{"compound": "wurtzite aluminium nitride", "system": "substitutional Co on the Al site (CoAl), charge -1, spin 3/2, about C3v symmetry, nucleus: Al with 4 N at 1.84 to 1.91 Å, 3.06 Å from the atom with the most spin, mean of 3 alike", "method": "HSE06", "remark": "the isotropic part lacks core polarization", "²⁷Al isotropic hyperfine coupling constant [MHz]": 1.38, "²⁷Al anisotropic hyperfine constant b (A∥ = a + 2b) [MHz]": 0.66}